DFT results

formula & space group & method & result \\
\hline
rhombohedral Ac2BiI2 & R-3m & r²SCAN+rVV10 & states at Fermi level with spin-orbit coupling 0.34 per eV per atom \\
orthorhombic BaCuVS3 & Cmcm & r2SCAN & site moments (Cu) -0.06 μB; site moments (V) 1.89 μB \\